We ran r2SCAN+rVV10 with HSE06 band edges on a sulfur self-interstitial in orthorhombic MoS4W (Amm2, no. 38) (in the growth regime where the defect forms most readily) (remark: further charges may be stable) and found that its defect formation energy at the valence band maximum (q = 0) is 2.92 eV.
We ran r2SCAN on a neutral vacancy on the platinum sublattice in tetragonal LaPt2Si2 (P4/nmm, no. 129) (Wyckoff position 2a at (0.75, 0.25, 0), Pt-rich limit) and found that its unrelaxed formation energy E_f is 2.15 eV and its variation of the total magnetic moment is 0.0 μB.
We ran r2SCAN on the (101) surface of EuCo2As2 (I4/mmm) (ending in half a plane of Eu over Co) and found that its mean in-plane tensile surface stress is 0.0 N/m.
When the (001) surface plane of monoclinic GeHgSe (P21/m, no. 11) (Hg-terminated, with Hg beneath and, on the other side, GeSe-terminated, with GeSe beneath) is calculated with r2SCAN+rVV10, the surface energy γ̄ (mean of top and bottom surfaces) is 0.33 J/m2 and the directionally averaged mean tensile surface stress f is -0.1 N/m.
We ran r2SCAN with HSE06 band edges on a vacancy on the oxygen sublattice in orthorhombic B10CaH4Li4O20 (Pnc2, no. 30) (growth environment most conducive to this defect, lattice site 4c (0.39, 0.09, 0.06)) (remark: further charges may be stable) and found that its formation energy with the Fermi level at midgap is 4.21 eV.
When the (100) surface plane of orthorhombic Gd2GeO5 (Pnma, no. 62) (Ge-terminated, with O, half a layer of O, half a layer of O and Gd beneath, from the bulk band edges) is calculated with HSE06, the valence band maximum below the vacuum level is 6.9 eV.
When Al migration by the interstitial mechanism in Ga3AlP4 (P-43m) (charge: 3, path: the easiest) is calculated with r2SCAN on a learned potential's paths, the migration energy ΔEm is 1.24 eV.
When a hydrogen interstitial in orthorhombic Bi2SSe2 (Pnma, no. 62) (in the growth regime where the defect forms most readily) is calculated with r2SCAN+rVV10 with HSE06 band edges, the defect formation energy at the valence band maximum (q = +1) is -0.13 eV and the defect formation energy at the valence band maximum (q = -1) is 2.56 eV.
When the (110) surface plane of orthorhombic Pt3S8V2 (Pbam, no. 55) (Pt-terminated, with S, S and V beneath, from the bulk band edges) is calculated with HSE06, the valence band maximum below the vacuum level is 5.5 eV.
We ran r2SCAN on the (001) surface plane of triclinic In2O5P (P-1, no. 2) (O-terminated, with In beneath, from the bulk band edges) and found that its valence band maximum below the vacuum level is 6.5 eV.
When Ti migration by the interstitial mechanism in AlN (P63mc) (wurtzite, charge +2, unpaired electrons: 2) is calculated with r2SCAN (remark: r2SCAN's barrier changed by +0.32 eV from the smaller supercell to the larger, so it may not be converged in the cell's size; The lowest form's or the saddle's largest moves, in the smaller cell and then in HSE06, add up to over 0.8 Å, so HSE06's value is less sure), the (0 0 1) in-plane migration barrier is 2.31 eV and the activation barrier for 3D migration (upper bound) is 2.58 eV.
When a single copper impurity atom in CY2 electride is calculated with r2SCAN+rVV10 (remark: it replaces C), the solution energy at the solubility limit is 1.67 eV and the solute misfit volume is 8.4 Å³ per solute atom.
When the (010) surface plane of triclinic LaMo6S4Se4 (P1, no. 1) (Se-terminated, with Mo beneath) is calculated with r2SCAN, the work function is 5.3 eV.
When titanium on the hafnium site neighboring nitrogen on the oxygen site in hafnon (HfO4Si) is calculated with PBE0 (remark: N_O–Ti_Hf(+4) may not be converged; the host may rearrange around N_O–Ti_Hf(+4)), the binding energy Eb ((N_{O}-Ti_{Hf})[4+] formed from N_{O}[4+] + Ti_{Hf}[0], > 0 is attractive) is 1.09 eV.
When nitrogen on the tellurium site in defect chalcopyrite Ga2Te4Zn (I-4, no. 82) is calculated with r2SCAN+rVV10 with HSE06 band edges (remark: further charges may be stable), the acceptor ionization energy (-/0) is 0.17 eV and the trap depth Ec − Et (-/0) is 1.64 eV.
We ran r2SCAN on the (0001) surface plane of rhombohedral Bi2GaNiO6 (R3, no. 146) (Bi-terminated, with 3 O beneath, from the bulk band edges) and found that its valence band maximum below the vacuum level is 4.2 eV.